Computed values

| crystal | system | method | remark | result |
|---|---|---|---|---|
| non-crystalline In–Ga–Zn oxide with [In]:[Ga]:[Zn] = 10:1:1 | O atom (bonded to 4 In at 2.05 to 2.62 Å), defect-free quenched configuration #3 | HSE06 on r2SCAN geometries | such values missed their lab check; a learned potential made the glass | C_Q (e²qQ/h) of ¹⁷O 4.11 MHz |
| non-crystalline In–Ga–Zn oxide with [In]:[Ga]:[Zn] = 1:3:2 | O atom (bonded to 1 In and 2 Ga at 1.82 to 2.25 Å), defect-free quenched configuration #1 | r2SCAN with semicore states | such values missed their lab check; a learned potential made the glass | C_Q (e²qQ/h) of ¹⁷O 4.87 MHz |
| amorphous In-Ga-O with In:Ga = 2:1 | O atom (bonded to 2 In and 1 Ga; 3.40 Å from the defect) at an O vacancy holding two H (charge +2; as one H on metal and a hydroxyl; the missing O was bonded to 3 In and 1 Ga; nearest metals In at 2.1 Å, Ga at 2.1 Å, In at 2.4 Å, In at 2.6 Å and In at 3.3 Å) | LAK on r2SCAN geometries | such values missed their lab check; a learned potential made the glass | C_Q (e²qQ/h) of ¹⁷O 3.78 MHz |
| non-crystalline In–Ga–Zn oxide with [In]:[Ga]:[Zn] = 4:1:1 | O atom (bonded to 1 Ga and 3 Zn; 2.95 Å from the defect) at an O vacancy (charge 0; the missing O was bonded to 1 In, 1 Ga and 2 Zn; nearest metals Ga at 1.6 Å, In at 1.7 Å, Zn at 2.4 Å, Zn at 2.5 Å and Zn at 3.5 Å) | r²SCAN | such values missed their lab check; a learned potential made the glass; the sign means little, as η is near 1 | C_Q (e²qQ/h) of ¹⁷O 1.74 MHz; electric field gradient asymmetry parameter 0.91 |
| InGaZnO4 in a low-density amorphous state at 5.53 g/cm³ | O atom (bonded to 3 In and 1 Zn; 3.58 Å from the defect) at an O vacancy (charge +2; the missing O was bonded to 2 In and 1 Zn; nearest metals Zn at 2.8 Å, In at 2.9 Å, Zn at 3.2 Å, In at 3.3 Å and Ga at 3.6 Å) | r²SCAN | such values missed their lab check; a learned potential made the glass; the sign means little, as η is near 1 | C_Q (e²qQ/h) of ¹⁷O -1.75 MHz; electric field gradient asymmetry parameter 0.92 |
| amorphous In-Ga-Zn oxide (In:Ga:Zn = 5:1:3) | O atom (bonded to 4 In; 2.29 Å from the defect) at interstitial H (charge -1; as H on metal; nearest metals In at 1.9 Å, In at 1.9 Å, In at 2.5 Å, In at 2.8 Å and Zn at 3.3 Å) | LAK on r2SCAN geometries | such values missed their lab check; a learned potential made the glass; usually not the lowest form at this charge; the sign means little, as η is near 1 | C_Q (e²qQ/h) of ¹⁷O -3.16 MHz |
| amorphous Ga-Zn-O with Ga:Zn = 1:1 | O atom (bonded to 2 Ga and 1 Zn; 2.96 Å from the defect) (the higher in coupling of 2 such) at an O vacancy holding one H (charge +1; as H on metal; the missing O was bonded to 1 Ga and 3 Zn; nearest metals Zn at 1.7 Å, Zn at 1.8 Å, Zn at 2.6 Å, Ga at 3.2 Å and Ga at 3.2 Å) | r²SCAN | such values missed their lab check; a learned potential made the glass; includes a lasting rearrangement of the glass | C_Q (e²qQ/h) of ¹⁷O 5.26 MHz; electric field gradient asymmetry parameter 0.55 |
| amorphous Ga2O3 | O atom (bonded to 3 Ga; 1.57 Å from the defect) at interstitial H (charge +1; as a hydroxyl; nearest metals Ga at 2.4 Å, Ga at 2.5 Å, Ga at 2.6 Å, Ga at 2.6 Å and Ga at 2.7 Å) | LAK on r2SCAN geometries | such values missed their lab check; a learned potential made the glass | C_Q (e²qQ/h) of ¹⁷O 4.34 MHz |
| amorphous In-Zn-O with In:Zn = 1:1 | O atom (bonded to 4 Zn at 1.91 to 2.03 Å), defect-free quenched configuration #1 | LAK on r2SCAN geometries | such values missed their lab check; a learned potential made the glass | C_Q (e²qQ/h) of ¹⁷O 1.11 MHz |
| amorphous In-Ga-Zn oxide (In:Ga:Zn = 2:1:3) | O atom (neighbours Ga at 1.80 Å (which has 4 O), In at 2.15 Å (5 O), In at 2.19 Å (5 O); 2.53 Å from the defect) at an O vacancy holding one H (charge +1; as H on metal; the missing O was bonded to 1 In, 2 Ga and 1 Zn; nearest metals Ga at 1.8 Å, Zn at 2.0 Å, Ga at 2.3 Å, In at 2.6 Å and In at 3.3 Å) | LAK on r2SCAN geometries | such values missed their lab check; a learned potential made the glass | C_Q (e²qQ/h) of ¹⁷O 5.25 MHz; electric field gradient asymmetry parameter 0.49 |
| non-crystalline In–Ga–Zn oxide with [In]:[Ga]:[Zn] = 1:1:2 | O atom (bonded to 1 In, 1 Ga and 1 Zn; 2.42 Å from the defect) at an O vacancy (charge +2; the missing O was bonded to 1 In, 1 Ga and 2 Zn; nearest metals Zn at 2.4 Å, In at 2.5 Å, Zn at 2.7 Å, Zn at 2.9 Å and Ga at 3.0 Å) | LAK on r2SCAN geometries | such values missed their lab check; a learned potential made the glass; includes a lasting rearrangement of the glass | C_Q (e²qQ/h) of ¹⁷O 4.65 MHz |
| non-crystalline In–Ga–Zn oxide with [In]:[Ga]:[Zn] = 1:1:4 | O atom (bonded to 1 In and 2 Zn at 1.86 to 1.97 Å), defect-free quenched configuration #1 | r2SCAN with semicore states | such values missed their lab check; a learned potential made the glass | C_Q (e²qQ/h) of ¹⁷O 4.42 MHz |
| amorphous In-Ga-O with In:Ga = 3:1 | O atom (bonded to 2 In and 1 Ga; 2.90 Å from the defect) at an O vacancy (charge +2; the missing O was bonded to 3 In and 1 Ga; nearest metals In at 2.2 Å, Ga at 2.3 Å, In at 2.3 Å, In at 2.8 Å and Ga at 3.1 Å) | r²SCAN | such values missed their lab check; a learned potential made the glass | C_Q (e²qQ/h) of ¹⁷O 5.58 MHz; electric field gradient asymmetry parameter 0.70 |
| amorphous In-Zn-O with In:Zn = 5:1 | O atom (bonded to 3 In and 1 Zn; 3.50 Å from the defect) at interstitial H (charge -1; as H on metal; nearest metals In at 1.8 Å, In at 2.6 Å, In at 2.7 Å, In at 3.0 Å and In at 3.1 Å) | r²SCAN | such values missed their lab check; a learned potential made the glass; usually not the lowest form at this charge; the sign means little, as η is near 1 | C_Q (e²qQ/h) of ¹⁷O 1.89 MHz; electric field gradient asymmetry parameter 0.99 |
| non-crystalline In–Ga–Zn oxide with [In]:[Ga]:[Zn] = 3:1:2 | O atom (bonded to 4 In; 2.38 Å from the defect) at an O vacancy holding one H (charge +1; as H on metal; the missing O was bonded to 3 In and 1 Zn; nearest metals Zn at 1.7 Å, In at 2.2 Å, In at 2.5 Å, In at 2.6 Å and In at 3.4 Å) | LAK on r2SCAN geometries | such values missed their lab check; a learned potential made the glass; includes a lasting rearrangement of the glass | C_Q (e²qQ/h) of ¹⁷O 0.95 MHz |
| non-crystalline In–Ga–Zn oxide with [In]:[Ga]:[Zn] = 5:1:6 | O atom (bonded to 2 In and 2 Zn at 2.01 to 2.22 Å), defect-free quenched configuration #2 | r²SCAN | such values missed their lab check; a learned potential made the glass | C_Q (e²qQ/h) of ¹⁷O -2.23 MHz; electric field gradient asymmetry parameter 0.10 |
| amorphous In-Ga-Zn oxide (In:Ga:Zn = 2:1:1) | O atom (bonded to 2 In, 1 Ga and 1 Zn; 3.95 Å from the defect) at an O vacancy holding two H (charge 0; as two H on metals; the missing O was bonded to 4 In; nearest metals In at 1.9 Å, In at 2.4 Å, In at 2.6 Å, In at 3.5 Å and In at 3.6 Å) | r²SCAN | such values missed their lab check; a learned potential made the glass; includes a lasting rearrangement of the glass | C_Q (e²qQ/h) of ¹⁷O 1.15 MHz; electric field gradient asymmetry parameter 0.49 |
| non-crystalline In–Ga–Zn oxide with [In]:[Ga]:[Zn] = 2:2:1 | O atom (bonded to 1 In and 2 Ga; 3.73 Å from the defect) at interstitial H (charge -1; as a hydroxyl; nearest metals In at 2.6 Å, Ga at 2.7 Å, In at 2.8 Å, In at 2.9 Å and In at 2.9 Å) | r²SCAN | such values missed their lab check; a learned potential made the glass; the structure isn't a minimum in HSE06; metals trap two of the electrons, and in HSE06 such forms are almost never as stable as charge +1; includes a lasting rearrangement of the glass | C_Q (e²qQ/h) of ¹⁷O -2.78 MHz; electric field gradient asymmetry parameter 0.71 |
| amorphous Ga-Zn oxide (Ga:Zn = 2:1) | O atom (bonded to 3 Ga at 1.88 to 1.94 Å), defect-free, quenched sample 2 | r2SCAN with semicore states | such values missed their lab check; a learned potential made the glass | C_Q (e²qQ/h) of ¹⁷O 6.01 MHz |
| amorphous In-Zn oxide (In:Zn = 1:3) | O atom (bonded to 1 In and 3 Zn; 2.87 Å from the defect) at an O vacancy (charge 0; the missing O was bonded to 1 In and 3 Zn; nearest metals In at 1.7 Å, Zn at 1.8 Å, Zn at 1.9 Å, Zn at 2.3 Å and Zn at 3.4 Å) | LAK on r2SCAN geometries | such values missed their lab check; a learned potential made the glass | C_Q (e²qQ/h) of ¹⁷O -2.18 MHz |
| amorphous In-Ga-Zn oxide (In:Ga:Zn = 1:3:6) | O atom (bonded to 1 In and 3 Zn; 2.94 Å from the defect) at an O vacancy holding one H (charge -1; as H on metal; the missing O was bonded to 1 Ga and 3 Zn; nearest metals Zn at 1.4 Å, Zn at 1.4 Å, Zn at 1.6 Å, Zn at 3.4 Å and Zn at 3.4 Å) | r²SCAN | such values missed their lab check; a learned potential made the glass; metals trap two of the electrons, and in HSE06 such forms are almost never as stable as charge +1 | C_Q (e²qQ/h) of ¹⁷O -1.76 MHz; electric field gradient asymmetry parameter 0.79 |
| amorphous In-Zn-O with In:Zn = 1:2 | O atom (bonded to 2 In and 2 Zn; 3.68 Å from the defect) at an O vacancy (charge +2; the missing O was bonded to 1 In and 3 Zn; nearest metals Zn at 2.0 Å, Zn at 2.2 Å, In at 2.4 Å, Zn at 2.7 Å and Zn at 3.3 Å) | r²SCAN | such values missed their lab check; a learned potential made the glass; includes a lasting rearrangement of the glass | C_Q (e²qQ/h) of ¹⁷O 2.03 MHz; electric field gradient asymmetry parameter 0.53 |
| amorphous In2O3 (a-In2O3) | O atom (bonded to 3 In at 2.07 to 2.09 Å), defect-free quenched configuration #2 | LAK on r2SCAN geometries | such values missed their lab check; a learned potential made the glass | C_Q (e²qQ/h) of ¹⁷O 3.57 MHz |
| amorphous In-Ga-Zn oxide (In:Ga:Zn = 4:2:3) | O atom (bonded to 1 In, 1 Ga and 2 Zn; 3.24 Å from the defect) at an O vacancy (charge 0; the missing O was bonded to 1 In, 1 Ga and 1 Zn; nearest metals In at 1.4 Å, Zn at 1.9 Å, Zn at 2.7 Å, Ga at 3.1 Å and In at 3.4 Å) | LAK on r2SCAN geometries | such values missed their lab check; a learned potential made the glass | C_Q (e²qQ/h) of ¹⁷O 1.29 MHz |